According to r2SCAN ΔSCF on r2SCAN+rVV10 geometries, a Cl atom (bonded to 3 Co of the surface; one of 2 alike) of reacted SOCl2 (split into S (on Co), O (on Co) and 2 × Cl (on Co)) on clean Co(0001) (coverage 1.19 × 10¹⁴ cm⁻²) (remark: not checked against measurements; other products may be lower) has a Cl 2p3/2 binding energy shift relative to Cl bonded to S in gas-phase SOCl$_2$ (work function of the adsorbate-free surface added) of -2.81 eV, a Cl 2p3/2 BE shift, initial-state part (adsorbate-free surface WF added, reference: Cl bonded to S in gas-phase SOCl$_2$) of -0.02 eV and an electronic relaxation part of the work-function-corrected chlorine 2p3/2 XPS shift vs. Cl attached to S in SOCl$_2$ vapour (Φ of the adsorbate-free surface added) of -2.79 eV.
At the r2SCAN ΔSCF on r2SCAN+rVV10 geometries level, a Cl atom (in Cl3Si; bonded to Si, and to Zr of the surface; Cl-Si 2.26 Å, Cl-surface Zr 2.66 Å) of the adsorbed product of the step SiCl3* → SiCl2* + Cl* (earlier: Si2Cl6 dissociates at its bond to SiCl3; SiCl3 = trichlorosilyl) on bare monoclinic ZrO2(-111) (coverage 0.75 per nm²) (remark: not checked against measurements; the product may have lower forms) shows a Cl 2p3/2 XPS chemical shift referenced to the Cl atom bonded to Si in the free Si$_2$Cl$_6$ molecule of -2.34 eV, an initial-state contribution to the Cl 2p3/2 core-level shift relative to Cl bonded to Si in gas-phase Si$_2$Cl$_6$ of -0.76 eV and a Cl 2p3/2 BE shift due to final-state effects, referenced to Cl bound to Si in Si$_2$Cl$_6$ vapor of -1.58 eV.
At the PBEsol ΔSCF on r2SCAN+rVV10 geometries level, a Cl atom (bonded to 3 Nb of the surface) of the adsorbed product of the step MoCl5 → MoCl4* + Cl* on clean Nb(110) (coverage 0.81 × 10¹⁴ cm⁻²) (remark: not checked against measurements; the product may have lower forms) shows a Cl 2p3/2 binding energy shift relative to Cl bonded to H in gas-phase HCl (work function of the adsorbate-free surface added) of -3.21 eV.
According to PBEsol ΔSCF on r2SCAN+rVV10 geometries, a Cl atom (bonded to Zr; accepting an H bond from N; one of 4 alike) of intact adsorbed ZrCl4 on (111) face of TiN with NH filling all positions of the missing next nitrogen layer (coverage 1.08 × 10¹⁴ cm⁻²) (remark: not checked against measurements; an idealized termination) has a Cl 2p3/2 binding energy shift relative to Cl bonded to Zr in gas-phase ZrCl$_4$ (work function of the adsorbate-free surface added) of -5.51 eV.
According to r2SCAN ΔSCF on r2SCAN+rVV10 geometries, a Cl atom (bonded to Si) of intact adsorbed SiH2Cl2 on clean surface of Al$_2$O$_3$ in the amorphous phase (coverage 0.90 × 10¹⁴ cm⁻²) (remark: not checked against measurements; one small patch, and a learned potential made the glass; at best metastable, as a reacted form is lower) has a Cl 2p3/2 XPS chemical shift referenced to the Cl atom bonded to Si in the free SiH$_2$Cl$_2$ molecule of -0.02 eV, an initial-state contribution to the Cl 2p3/2 core-level shift relative to Cl bonded to Si in gas-phase SiH$_2$Cl$_2$ of 0.75 eV and a Cl 2p3/2 BE shift due to final-state effects, referenced to Cl bound to Si in SiH$_2$Cl$_2$ vapor of -0.77 eV.
At the PBEsol ΔSCF on r2SCAN+rVV10 geometries level, a Cl atom (bonded to Si, and to Ir of the surface) of intact adsorbed SiCl2 on clean Ir(111) (coverage 0.98 × 10¹⁴ cm⁻²) (remark: not checked against measurements; at best metastable, as a reacted form is lower) shows a Cl 2p3/2 binding energy shift relative to Cl bonded to Si in gas-phase SiCl$_2$ (work function of the adsorbate-free surface added) of -1.72 eV.
According to PBEsol ΔSCF on r2SCAN+rVV10 geometries, a Cl atom (in Cl3Ti; bonded to Ti) of the adsorbed product of the step TiCl3* → TiCl2* + Cl* (earlier: TiCl4 dissociates at its bond to Cl) on bare monoclinic HfO2(-111) (coverage 0.76 per nm²) (remark: not checked against measurements; the product may have lower forms) has a Cl 2p3/2 XPS chemical shift referenced to the Cl atom bonded to Ti in the free TiCl$_4$ molecule of -2.04 eV.
At the RPBE ΔSCF on r2SCAN+rVV10 geometries level, a Cl atom (bonded to 4 Cu of the surface; one of 2 alike) of reacted Cl2 (split into 2 × Cl (on Cu)) on bare Cu(100) (coverage 0.99 per nm²) (remark: not checked against measurements; other products may be lower) shows a Cl 2p3/2 XPS BE shift (ref. Cl bonded to Cl in Cl$_2$ gas, adsorbate-free surface WF added) of -4.71 eV.
According to r2SCAN ΔSCF on r2SCAN+rVV10 geometries, a Cl atom (in AlCl2; bonded to Al; one of 2 alike) of the adsorbed product of the step O-H* + AlCl3 → O-AlCl2* + HCl on hydroxylated wurtzite ZnO(10$\bar{1}$0) with 3.0 terminal OH, 3.0 bridging OH and 3.0 H$_2$O per nm² (coverage 0.75 × 10¹⁴ cm⁻²) (remark: not checked against measurements; the product may have lower forms) has a Cl 2p3/2 XPS chemical shift referenced to the Cl atom bonded to Al in the free AlCl$_3$ molecule of -2.80 eV, an initial-state contribution to the Cl 2p3/2 core-level shift relative to Cl bonded to Al in gas-phase AlCl$_3$ of -1.53 eV and a Cl 2p3/2 BE shift due to final-state effects, referenced to Cl bound to Al in AlCl$_3$ vapor of -1.27 eV.
According to RPBE ΔSCF on r2SCAN+rVV10 geometries, a Cl atom (bonded to Ta, and to Si of the surface) of intact adsorbed TaCl5 on bare NiSi(010), in the setting Pnma, whose b is the shortest axis (coverage 0.89 per nm²) (remark: not checked against measurements; the thin slab distorts; the surface is metastable, as it has a lower form; at best metastable, as a reacted form is lower) has a ΔE$_B$(Cl 2p3/2) + Φ(adsorbate-free surface), relative to the average over 5 Cl bonded to Ta in gaseous TaCl$_5$ of -1.93 eV.
According to r2SCAN ΔSCF on r2SCAN+rVV10 geometries, a Cl atom (in Cl5Si2; bonded to Si; one of 5 alike) of reacted Si2Cl6 (split into Cl5Si2 (on As) and Cl (on Ga)) on clean GaAs(110) (coverage 0.74 × 10¹⁴ cm⁻²) (remark: not checked against measurements; other products may be lower) has a Cl 2p3/2 XPS chemical shift referenced to the Cl atom bonded to Si in the free Si$_2$Cl$_6$ molecule of -1.27 eV, an initial-state contribution to the Cl 2p3/2 core-level shift relative to Cl bonded to Si in gas-phase Si$_2$Cl$_6$ of 0.06 eV and a Cl 2p3/2 BE shift due to final-state effects, referenced to Cl bound to Si in Si$_2$Cl$_6$ vapor of -1.33 eV.
According to HSE06 ΔSCF on r2SCAN+rVV10 geometries, a Cl atom (in CH3AlCl; bonded to Al) of reacted AlMe2Cl (split into CH3AlCl2 (with Cl from the slab, on Cl) and CH3 (on Si)) on (101) facet of SiO$_2$ in the α-cristobalite phase capped with 4.9 Cl per nm² (coverage 0.61 × 10¹⁴ cm⁻²) (remark: not checked against measurements; other products may be lower) has a Cl 2p3/2 core-electron binding-energy shift relative to molecular dimethylaluminium chloride in the gas phase, Cl bound to Al of -0.65 eV.